Simulation summary

1. hydroxylated hexagonal La2O3(0001), with 10.0 OH per nm², O atom (bonded to Mo, and to La of the surface) of intact adsorbed MoO2Cl2, coverage 0.83 per nm²: r2SCAN ΔSCF on r2SCAN+rVV10 geometries (remark: not checked against measurements; one of several forms of this termination; the surface is metastable, as it has a lower form; partly dissociated, with a bond stretched by over 18%; a bond of the surface opens) initial-state contribution to the O 1s core-level shift relative to O bonded to Mo in gas-phase MoO2Cl2 -2.70 eV
2. anatase TiO2 (I41/amd) with Hf at 6.25% of the Ti positions and a dopant density of 1.8 × 10²¹ /cm³, neutral dopants in a periodic supercell, undoped r2SCAN lattice parameters, without SOC: HSE06 on r2SCAN geometries (remark: not checked against measurements) electron–dopant scattering potential (rms matrix element × cell volume) for states 0.66 Å⁻¹ apart and 0.12 eV from the band edge 41 eV Å³
3. 2H-stacked WS2 (P63/mmc) in which antimony substitutes for 1% of the sulfur atoms (impurity density 3.7×10²⁰ cm⁻³), layered bulk, periodic dopants (q = 0), undoped r2SCAN+rVV10 cell, w/o SOC: r2SCAN on r2SCAN+rVV10 geometries (remark: the same calculation in HSE06 missed its lab check) m_opt (pristine host, rigid-band model, equal hole density) 0.712 m0, unscreened plasma frequency ħω_p (rigid-band model of the undoped host, same hole density) 0.844 eV
4. reaction Ir(cod)(Cp)* → Ir(cyclo[CCH2CH2CHCHCH2CH2CH])(Cp)* + H* on Ir(211) precovered with 7.7 O per nm², 1.82 nm² cell, cod: 1,5-cyclooctadiene: harmonic transition-state theory on rev-vdW-DF2 (remark: this method missed its lab check on clean surfaces' barriers; the barrier may be too high, as the path starts above the reactants' lowest state; the barrier may be too low, as DFT didn't follow the whole path; DFT didn't follow the whole path; may be too fast, as any rise to the separated fragments isn't counted) log10 k_fwd (s⁻¹) at 200 °C -2.0, log10 k_fwd (s⁻¹) at 300 °C 0.6, log10 k_fwd (s⁻¹) at 400 °C 2.4
5. gas-phase protolysis MoO2(acac)2 + (CH3)3CNH2 → MoO2((CH3)3CNH)(acac) + Hacac, Hacac: acetylacetone (enol), acac: acetylacetonate: ωB97X-D3(BJ) R_Mo–O (reacting bond in reactant 1) 2.00 angstrom, Mayer bond order of the reacting Mo-O bond in the first reactant 0.95, Mo Hirshfeld charge (first reactant) 0.93 e, bond distance d(H–N) (reactant 2, reacting bond) 1.02 angstrom, MBO of the reacting H–N bond in reactant 2 0.99
6. orthorhombic hafnium(IV) oxide (Pca21), Sr replacing Hf, M_tot = 1 μ_B at q = -1, M_tot = 0 μ_B at q = -2: HISS (remark: one charge is never the lowest (negative U); such values missed their lab check) vertical emission energy for recombination of a conduction band electron with the defect in charge state -1 3.66 eV, vertical optical transition energy for electron ionization at q = -2 6.83 eV, vertical optical emission energy, defect to valence band, charge -2 before capture 0.14 eV, vertical hole photoionization energy of the defect in charge state -1 3.31 eV
7. initially bare amorphous InGaZnO4, then modified (added HCl: 6.0 per nm²), recoil ejection of H2O from the surface, kick along the outward normal to the group H2O as a whole, which has 1 O-Ga bond to the surface and whose O lies 1.87 Å below the highest atom, 1.16 nm² cell at 0 K: RPBE on r2SCAN geometries (remark: not checked against measurements; a learned potential made the glass) single-point removal energy of neutral H2O with no geometry optimization 1.87 eV
8. hydroxylated m-ZrO2(-111) slab with 4.5 bridge-bonded OH per nm² of surface, Cl atom (bonded to Si, and to Zr of the surface; one of 2 alike) of intact adsorbed SiHCl3, 0.75 nm⁻² coverage: r2SCAN+rVV10 (remark: at best metastable, as a reacted form is lower; a bond of the surface opens) bonded Cl–Si distance 2.37 angstrom, d(Cl–Zr_surf) 2.65 angstrom, perpendicular height above the outermost heavy atom of the adsorbate-free substrate 1.4 angstrom
9. SiHI2 adsorbed on Si-terminated MnP-type RhSi(011) (axes b < a < c) precovered with 8.8 Cl per nm², simulation cell of 1.58 nm² in the surface plane: r2SCAN+rVV10//rev-vdW-DF2 (remark: the same calculation in rev-vdW-DF2 missed its lab check on clean surfaces) ΔEf (vs. HI(g), SiH4(g), H2(g)) -2.70 eV
10. low quartz (silicon(IV) oxide), pair made of C replacing O and a K interstitial defect, charge 0, spin 1/2, about C1 symmetry, nucleus: K with 8 O at 2.48 to 3.01 Å, part of the defect, 4.96 Å from the atom with the most spin: PBEsol on HSE06 geometries net spin within the atom's Voronoi cell 0.000 electrons
11. AlN(10-10) fully covered with Al-NH2 and N-H groups (one NH2 per top Al, one H per top N), Si atom (in C4H13N2Si; bonded to H and 2 N, and to N of the surface) of the adsorbed product of the step N-H* + SiH(NMe2)3 → N-SiH(NMe2)2* + HNMe2, 1.08 nm⁻² coverage: HSE06 ΔSCF on r2SCAN+rVV10 geometries (remark: its lab check passed, but had no case like this; the product may have lower forms) Si 2p3/2 binding energy (referenced to the vacuum level of the adsorbate-free surface, calibrated to one measured line) 105.09 eV
12. TiSi2 (Fddd), free-standing 1.24 nm thick (111) film, with a the shortest axis and c the longest, 20 atomic layers, both faces Si-terminated and cut 0.28 Å above the next Si layer, with 4.4 H atoms/nm² adsorbed in an ordered layer on the top face, 300 K, current along [1-10]: DFT (r2SCAN) (remark: not checked against measurements; for the clean film: partly reconstructed from the ideal cut) ballistic conductance ratio G/G_clean (same crystallographic direction) 0.689
13. V_In defect in the vicinity of the interface between Al2O3 and the As-terminated (001) surface of In0.5Ga0.5As, 8.4 Å into the In0.5Ga0.5As from interface 2, the lower As-terminated (001) face of In0.5Ga0.5As against Al2O3, at a site bonded to 4 As, Fermi level at the VBM of In0.5Ga0.5As, against tetragonal In: HISS (remark: one site in one model; a hybrid's energy for a metal is a doubtful reference; not checked against measurements) formation energy for a defect charge of -2 4.98 eV, formation energy for a defect charge of -3 5.78 eV
14. (2×1)-reconstructed Si(100) surface with each dimer atom capped by a single H, etch step (*Si)2(*SiH)SiBr + Br2(g) → (*Si)2SiBr2 + *SiHBr (Br2 breaking the Si-Si dimer bond), periodic slab with a lateral area of 1.18 nm²: r2SCAN+rVV10 (remark: the molecule's second half may instead land elsewhere or escape) shorter of the two new Si-Br bond lengths in the product 2.23 angstrom, newly formed Si-Br bond distance in the relaxed product, longer of two 2.25 angstrom
15. alpha-aluminum(III) oxide (R-3c), Ru interstitial defect, charge -1, spin 1/2, about C1 symmetry, nucleus: O with 3 Al at 1.83 to 1.93 Å and 1 Ru at 2.25 Å, 2.25 Å from the atom with the most spin: hybrid DFT (HSE06) (remark: this charge is never the stable one) ¹⁷O principal hyperfine coupling constant (smallest in magnitude) -45.1 MHz, intermediate-magnitude principal value of the ¹⁷O hyperfine tensor -45.4 MHz, principal component of A(¹⁷O) with the largest absolute value -85.2 MHz, core contribution to the ¹⁷O Fermi contact term 9.87 MHz
16. clean TiN(100) surface, C atom (in C6H18N3Zr; bonded to 3 H and N; one of 6 alike) of the adsorbed product of the step Zr(NMe2)4 → Zr(NMe2)3* + NMe2*, 0.86 nm⁻² coverage: PBEsol ΔSCF on r2SCAN+rVV10 geometries (remark: not checked against measurements; the program warned about the relaxation's electronic state; the product may have lower forms; the hole is probably overscreened in this small cell) core-level C 1s binding-energy shift (relative to C bonded to 3 H and N in gaseous Zr(NMe2)4, a mean over 8 such atoms, after adding the adsorbate-free surface's work function) -1.56 eV
17. Ni substituting for Al at the Σ9 (221)[1-10] symmetric tilt grain boundary in CsCl-type RuAl, substituting on the most open Al site, one solute atom per 0.80 nm²: DFT (r2SCAN) (remark: not checked against measurements) segregation energy E_seg (zero: solute substituting in bulk RuAl, negative: bound) 0.15 eV
18. Sc in place of one Si atom 0.6 Å below the Co/Si-terminated CoSi(100) surface: r2SCAN+rVV10 on rescaled rev-vdW-DF2 geometries (remark: the same calculation in rev-vdW-DF2 missed its lab check on pure metals; the slab may have a lower magnetic state; the clean slab may be magnetic) substitutional formation energy E_form (Sc supplied by solid scandium, Si removed to solid silicon) 0.06 eV
19. clean (001) surface of tetragonal, β-Mo2N-structured W2N, ordered monolayer of the phosphonic acid C12H27O3P (R-PO(OH)2 → RPO3H* + ½ H2, R = dodecyl), grafting density 3.64 molecules/nm², 2 per simulation cell: optB88-vdW on rev-vdW-DF2 geometries (remark: not checked against measurements; the uncoated surface has a lower, rebuilt form) energy change per molecule on reaction of the gas with the uncoated surface (negative if energy is released) -4.87 eV
20. wurtzite ZnO with Na on 8.33% of the cation sites and Sc on 8.33% of the cation sites, stress-free, one quasi-random Zn40Na4Sc4O48 cell: r2SCAN+rVV10 mean in-plane Born effective charge of Zn (plane normal to c) 2.06 e, mean BEC of Zn along c 2.09 e, mean in-plane Born effective charge of Na (plane normal to c) 1.01 e, mean BEC of Na along c 1.09 e, mean in-plane Born effective charge of Sc (plane normal to c) 3.22 e, mean BEC of Sc along c 3.47 e
21. rutile GeO2 (P42/mnm), As on Ge's site next to interstitial H, charge +1, spin 1/2, about C1 symmetry, nucleus: Ge with 6 O at 1.85 to 1.91 Å, 3.41 Å from the atom with the most spin: r2SCAN on HSE06 geometries (remark: this charge is never the stable one; the isotropic part lacks core polarization) isotropic component of the germanium-73 hyperfine tensor -19.7 MHz, uniaxial part (A∥ − A_iso)/2 of the Ge-73 hyperfine tensor -0.35 MHz
22. orthorhombic MgZnO2 (magnesium zinc oxide) (Pmc21), Ba replacing Mg, atomically ordered alloy, each species in equilibrium with its pure elemental phase: rev-vdW-DF2 with HSE06 band edges (remark: not converged with the cell's size; not checked against measurements) formation energy for EF in the middle of the band gap 1.68 eV, most stable charge state with the Fermi level at midgap 0.00 e
23. HfZrO4 (Pc), Co on Hf's site, polar orthorhombic phase, Hf and Zr in alternate (001) planes, charge -3, spin 1, about C1 symmetry, nucleus: Zr with 7 O at 1.97 to 2.29 Å, 3.15 Å from the atom with the most spin: DD-PBE0 on HSE06 geometries (remark: hardly checked against measurements for such a metal; the isotropic part lacks core polarization) ⁹¹Zr dipolar hyperfine term T (A∥ = a_iso + 2T) 0.84 MHz
24. splitting of surface-bound Si2H6 into adsorbed SiH3SiH2 and one hydrogen adatom on the silicon-terminated (110) face of Mo3Si precovered with 7.4 bromine atoms per square nanometer, simulation cell of 1.35 nm² in the surface plane: rev-vdW-DF2 (remark: this method missed its lab check on clean surfaces' barriers; the layer rearranges into a higher form than its reference, and a lower one may exist; it binds differently on the clean surface) change in apparent activation energy relative to the clean surface, both measured from the gas phase 1.99 eV
25. amorphous oxide of In and Ga in the atomic ratio 2:1, O atom (bonded to 2 In and 1 Ga; to 3 In and 1 Ga without the defect; 3.52 Å from the defect) at interstitial H (charge -1; as a hydroxyl; nearest metals Ga at 2.3 Å, In at 2.4 Å, In at 2.5 Å, In at 2.7 Å and In at 2.8 Å): DFT (r2SCAN) (remark: such values missed their lab check; a learned potential made the glass; it may ionize in a larger cell; metals trap two of the electrons, and in HSE06 such forms are almost never as stable as charge +1) C_Q(¹⁷O) 4.87 MHz, ηQ 0.62
26. Co(0001) (clean surface), surface Co atom (bonded to 9 Co, and to 2 C of the adsorbate; 0.1 Å above the adsorbate-free surface's top heavy atom) beside intact adsorbed CoCp2, 1.19 nm⁻² coverage: RPBE ΔSCF on r2SCAN+rVV10 geometries (remark: its lab check passed, but had no case like this; partly dissociated, with a bond stretched by over 18%; at best metastable, as a reacted form is lower; about the mean of a spin-split line) Co 2p3/2 core-level shift with respect to the substrate line -0.20 eV
27. (0001)-oriented β-Si3N4 with surface concentrations of 6.0 × 10¹⁴ NH2/cm² and 6.0 × 10¹⁴ NH/cm², C atom (in C12H29N3Ta; bonded to 3 H and C; one of 7 alike) of the adsorbed product of the step N-H* + Ta(NtBu)(NEt2)3 → N-Ta(NtBu)(NEt2)2* + HNEt2, 0.67 nm⁻² coverage: r2SCAN+rVV10 (remark: the product may have lower forms) bonded C–H distance 1.09 angstrom, bond length d(C-C) 1.52 angstrom, perpendicular height above the outermost heavy atom of the adsorbate-free substrate 2.8 angstrom
28. the reaction SiH4* → SiH3* + H* on Ru/Si-terminated CsCl-type RuSi(110) precovered with 13.4 O per nm², 0.97 nm² cell: rev-vdW-DF2 (remark: the layer has a lower arrangement that the search missed; the surface itself rearranges; counts from the reactant's rearranged layer; the top may be too high, as its layer is in a higher form than the reactant's; may include a further rebuilding of the surface; DFT didn't follow the whole path; an earlier saddle may be higher) Si-H bond length in the transition state (breaking bond) 2.42 angstrom, absolute value of the transition-state imaginary frequency, frozen slab 56 cm^-1, net QTAIM charge on the adsorbate in the transition state 0.00 e, zero-point energy correction to the forward activation energy 0.00 eV
29. splitting of surface-bound Si3H8 into adsorbed SiH3SiHSiH3 and one hydrogen adatom on the silicon-terminated (111) face of NiSi2 precovered with 15.6 nickel atoms per square nanometer, simulation cell of 1.15 nm² in the surface plane: harmonic transition-state theory on optB88-vdW//rev-vdW-DF2 (remark: the same calculation in rev-vdW-DF2 missed its lab check on clean surfaces' barriers; the barrier may be far too high, as the path may not begin at the reactant's lowest pose) log10 of the reaction probability per incident gas molecule at 300 °C 0.0
30. gaseous InMe(NHMe), name: methyl(methylamido)indium: G0W0@ωB97X-D3(BJ)//ωB97X-D3(BJ) (remark: not checked against measurements) binding energy of occupied level 7, counted from the highest, with levels of like energy grouped 13.8 eV, binding energy of occupied level 8, counted from the highest, with levels of like energy grouped 13.9 eV, binding energy of occupied level 9, counted from the highest, with levels of like energy grouped 14.0 eV, binding energy of occupied level 10, counted from the highest, with levels of like energy grouped 14.1 eV, binding energy of occupied level 11, counted from the highest, with levels of like energy grouped 14.4 eV, binding energy of occupied level 12, counted from the highest, with levels of like energy grouped 15.6 eV
31. rutile titanium(IV) oxide (P42/mnm), Os replacing Ti, M_tot = 0 μ_B at q = +4, M_tot = 1 μ_B at q = +3: hybrid DFT (HSE06) (remark: an unsure charge correction; depends on the cell's size) configuration coordinate displacement ΔQ for the +4/+3 transition 2.62 amu^½ Å, maximum displacement of any atom between the q = +4 and q = +3 geometries 0.14 angstrom
32. amorphous Ga-Zn oxide (Ga:Zn = 2:1), O atom (neighbours Ga at 1.86 Å (which has 4 O), Ga at 1.87 Å (4 O), Ga at 1.88 Å (4 O)), defect-free, quenched sample 8: HSE06 ΔSCF on r2SCAN geometries (remark: not checked against measurements; a learned potential made the glass) EB(O 1s) − ⟨EB(O 1s, defect-free film)⟩ 0.77 eV